Within PBEsol on HSE06 geometries, substitutional Cd on the Ga site complexed with substitutional Cd on the Ga site (Cd(Ga)–Cd(Ga)) in GaP (gallium phosphide) (charge -1, spin 1/2, about C2v symmetry, nucleus: P with 4 Ga at 2.35 to 2.36 Å, 3.74 Å from the atom with the most spin, mean of 4 alike) (remark: the isotropic part lacks core polarization; in a test radical the isotropic part was over 25% off the all-electron value) is found to have an A_iso(³¹P) of 6.89 MHz and a dipolar ³¹P hyperfine coupling T (A∥ = A_iso + 2T) of 7.45 MHz.